Simulation summary

compound, space group, case, method, remark, result, experimental value
Bi2GeO5, Cmc21, -, HISS, -, calculated direct band gap 4.496 eV, "Bi2GeO5 (orthorhombic, Cmc21): optical gap 3.35 eV (powder, nanostructure, from absorption edge near 370 nm, nanosheet microflowers, UV-vis diffuse reflectance)"
Ag2CaSe2, I4/mmm, lattice parameters set to SrAg2Se2 values, HSE12s, -, photon energy at which the absorption coefficient reaches 10 μm⁻¹ 1.983 eV; reflectance at 589 nm 33.04 %; 589 nm refractive index 3.582; k at 589 nm 0.635; 193 nm refractive index 2.060; k at 193 nm 1.714, -
CoGaMn2, F-43m, -, PBEsol, doubtful, atomic volume 11 A^3/atom, -
In3LiSc3Si2, P-62m, lattice parameters set to Sc3CuIn3Si2 values, r²SCAN, -, resistivity ρ at 300 K 36 uOhm cm, -